DFT results

Crystal & Space group & Case & Method & Remark & Result \\
\hline
Zr$_{2}$N$_{2}$O & I4/mmm, No. 139 & - & vdW-DF2 & doubtful: it includes the strain energy of another functional's geometry & formation energy -2.32 eV per atom \\
AgCuAl6 & Fm-3m & neutral Cu vacancy, 32-atom cell, from the pure elements & r²SCAN & - & formation energy 0.73 eV \\